Crystal & Space group & System & Theory & Remark & Formation energy [eV per atom] \\
\hline
nickel germanate (Ni2GeO4) & Fd-3m & FM & DFT (PBEsol) & - & -1.16 \\
HfPtSe4 & P2/m & - & PBE+D3(BJ) & - & -0.76 \\
BAl5N6 & R3 & - & SevenNet-l3i5 (machine-learned potential) & - & -1.28 \\
La4SbP3 & Pm-3m & - & PET-MAD-S 1.6 (machine-learned potential) & - & -1.67 \\
Pb2Zr7O16 & R-3 & - & DFT (PBE) & doubtful: it includes the strain energy of another functional's geometry & -3.03 \\
La8Te & P-62m & - & PET-OMAD-S (machine-learned potential) & - & -0.37 \\
ordered LaGa0.5Al0.5O3 & P4/mmm & - & PBEsol+D3 & doubtful: it includes the strain energy of another functional's geometry & -3.20 \\
ordered SrHf0.5Zr0.5O3 & P4mm & - & r2SCAN meta-GGA & - & -3.66 \\
orthorhombic PdSn & - & - & DFT (PBE) & doubtful: it includes the strain energy of another functional's geometry & -0.50 \\
PtNi3SiGe3 & Pm & - & SevenNet-0 (machine-learned potential) & - & -0.41 \\
Ti2VMoSi4 & Pmm2 & - & DFT (PBEsol) & doubtful: it includes the strain energy of another functional's geometry & -0.46 \\
ordered In0.5Ga0.5Sb & Cm & Cm atomic arrangement & PBE+D3 & doubtful: it includes the strain energy of another functional's geometry & -0.12 \\
Rb2PtSi2 & P-3m1 & - & r2SCAN meta-GGA & - & -0.08 \\
Ti8Mo4CN3 & P-3m1 & - & WC & doubtful: it includes the strain energy of another functional's geometry & -0.91 \\
Co2WTeO8 & P2 & - & r²SCAN+rVV10 & doubtful: it includes the strain energy of another functional's geometry & -1.63 \\
Cs2KAgF6 & Fm-3m & - & rSCAN & doubtful: it includes the strain energy of another functional's geometry & -2.28 \\
GeBi2Sb2Te7 & P-3m1 & - & DFT-LDA & - & -0.17 \\
B2AsPO8 & I-4 & - & DFT (PBEsol) & - & -2.03 \\
Er2CoGa3 & P63/mmc & - & DFT (PBE) & - & -0.58 \\
BiSbSe3 & R3m & - & PBE+D3(BJ) & - & -0.33 \\
TiW3Si8 & Immm & - & DFT (PBE) & - & -0.37 \\
ScGaO3 & R32 & - & MACE-MPA-0 (machine-learned potential) & - & -2.79 \\
NbWS2Se2 & P3m1 & - & PBE+D3(BJ) & - & -0.88 \\
ordered HfGeSe0.5S0.5 & P4mm & - & rSCAN & doubtful: it includes the strain energy of another functional's geometry & -1.11 \\
KFeNiF5 & Imma & - & PBE+U & - & -2.50 \\
YLaSi2O7 & C2 & - & MS2 & doubtful: it includes the strain energy of another functional's geometry & -3.37 \\
AuPb4 & Ccce & started as Aea2 & AM05 & doubtful: it includes the strain energy of another functional's geometry & -0.02 \\
MoSeTe & P-3m1 & - & RPBE & doubtful: it includes the strain energy of another functional's geometry & -0.36 \\
ordered Ba0.5Sr0.5TiO3 & Fm-3m & - & DFT (PBE) & doubtful: it includes the strain energy of another functional's geometry & -3.09 \\
ZrGePbO6 & P2 & - & LAK & doubtful: it includes the strain energy of another functional's geometry & -1.94 \\
TaMoO4 & P21/c & - & DFT (PBEsol) & - & -2.16 \\
ScAlB4 & Pmmm & - & DFT (PBE) & - & -0.45 \\